Computed values

Task: estimate the HSE06 result for Ni(La) in hexagonal lanthanum oxide (charge +1, spin 2, about Cs symmetry, nucleus: La with 7 O at 2.37 to 2.76 Å, 3.93 Å from the atom with the most spin, mean of 2 alike) (remark: a lower, rearranged state exists).
Answer: Voronoi spin population of the atom 0.004 electrons, p contribution to the site's PAW-sphere spin magnetisation 0.001 electrons, d-orbital spin population in the atom's PAW sphere 0.001 electrons and f-projected spin magnetization within the atom's PAW sphere 0.001 electrons

Q: What does HSE06 give for the Ga(Si)–Ti(Si) complex in 4H-silicon carbide (4H polytype, charge 0, spin 1/2, on the hexagonal site of Si and the quasi-cubic site of Si, about Cs symmetry, nucleus: Si with 4 C at 1.86 to 1.89 Å, 1.86 Å from the atom with the most spin, mean of 2 alike) (remark: probably depends on the cell's size)?
A: The Voronoi spin population of the atom is -0.001 electrons, the l = 0 projected spin population in the atom's PAW sphere is -0.001 electrons, the p contribution to the site's PAW-sphere spin magnetisation is -0.003 electrons and the d-orbital spin population in the atom's PAW sphere is 0.004 electrons.